Simulation summary

DFT (r2SCAN) predicts that La6Ru6ZnCd2 in Immm has a density of states within about 0.4 eV of the Fermi energy of 0.738 states/eV per atom and an enthalpy of mixing ΔH_mix from the Immm end members La₂Ru₂Zn and La₂Ru₂Cd of 3.863 meV/atom. DFT (LDA) predicts that a neutral selenium antisite on the sulfur site (Se_S) in NbMoSSe₃ in Pmm2 (24-atom supercell) has a density of states within about 0.4 eV of the Fermi energy of 0.520 states/eV per atom. DFT-PBEsol predicts that a neutral Ru-on-Pt antisite (5-fold site) in Ca2RuPt3Si4 in P-4m2 (30-atom cell) has a density of states within about 0.4 eV of the Fermi energy of 0.422 states/eV per atom. DFT-PBEsol gives substitutional zirconium on the lanthanum site (Zr_La) in LaAg₃Zn₂ in P6₃/mmc (site fraction 1/6) a density of states within about 0.4 eV of the Fermi energy of 0.458 states/eV per atom.